First-principles data

[DFT-r2SCAN] Cs₂PtHg (R3m, no. 160): heat of formation = -0.1 eV per atom
[DFT-r2SCAN] HBO2 (C2): heat of formation = -1.9 eV per atom [experimental value: HBO2 (phase not stated): formation enthalpy -794.25 kJ/mol (298.15 K)]
[HSE06+D3] Sr₂NI (R3̄m, no. 166): heat of formation = -1.3 eV per atom
[DFT-r2SCAN] Cr₃Zn₂C (P4₁32, no. 213): heat of formation = 0.0 eV per atom
[DFT-r2SCAN] ZnBe(CN₂)₂ (Cm, no. 8): heat of formation = -0.3 eV per atom
[DFT-r2SCAN] LaCdSn₂ (P4/mmm, no. 123): heat of formation = -0.5 eV per atom
[DFT-r2SCAN] Zr4RhCu (P4/mcc): heat of formation = -0.3 eV per atom
[r²SCAN+D4] ordered Ga₀.₅Al₀.₅Cl₂ (Pnna, no. 52): heat of formation = -1.5 eV per atom
[DFT-PBEsol] Rb₂Pd₂PbSn (Pm, no. 6): heat of formation = -0.3 eV per atom
[optB86b-vdW] RbNa₂Ag₃P₂ (R3̄m, no. 166): heat of formation = -0.3 eV per atom
[DFT-r2SCAN] Co₂Ni₂BeB₄ (Immm, no. 71): heat of formation = -0.2 eV per atom
[DFT-r2SCAN] Y₃Pd₂₀Si₆ (Fm3̄m, no. 225): heat of formation = -0.8 eV per atom